Formula  Symmetry  Functional  Result
PbLaO2Cl  C2/m  r²SCAN  ρ 6.47 g/cm³; cohesive energy E_c 5.32 eV per atom
Si2S3  P-31m  r²SCAN  ρ 2.09 g/cm³; E_hull (compound itself excluded from the hull) 34 meV atom⁻¹; cohesive energy E_c 4.29 eV per atom
KTa(BO3)2  R-3  r2SCAN+rVV10  ρ 4.59 g/cm³; E_hull (compound itself excluded from the hull) 24 meV atom⁻¹; cohesive energy E_c 6.70 eV per atom
Hf2Ni3Bi3  Imm2  r²SCAN  ρ 11.16 g/cm³; cohesive energy E_c 4.49 eV per atom; density of states at the Fermi level 0.49 per eV per atom
TaWB2  Amm2  r²SCAN  ρ 14.91 g/cm³; E_hull (compound itself excluded from the hull) -7 meV atom⁻¹; cohesive energy E_c 7.72 eV per atom; density of states at the Fermi level 0.33 per eV per atom
K4PdH4Te  C2/m  r²SCAN  ρ 2.46 g/cm³; E_hull (compound itself excluded from the hull) 2 meV atom⁻¹; cohesive energy E_c 2.53 eV per atom
Ca2Pt2Si  C2/c  PBEsol  ρ 8.18 g/cm³; density of states at the Fermi level 0.46 per eV per atom
PdSiSe  Pca2_1  r²SCAN  ρ 6.61 g/cm³; E_hull (compound itself excluded from the hull) 132 meV atom⁻¹; cohesive energy E_c 4.23 eV per atom
CaSiN2  I-42d  r²SCAN  ρ 3.33 g/cm³; cohesive energy E_c 5.51 eV per atom
KTi2OTe2  P4/mmm  r²SCAN  ρ 4.71 g/cm³; cohesive energy E_c 4.61 eV per atom; density of states at the Fermi level 0.131 per eV per atom
CaMgSi  Pnma  r²SCAN  ρ 2.24 g/cm³; E_hull (compound itself excluded from the hull) -80 meV atom⁻¹; cohesive energy E_c 3.32 eV per atom
K2SnTe3  Cmc2_1  r2SCAN+rVV10  ρ 3.96 g/cm³; cohesive energy E_c 2.86 eV per atom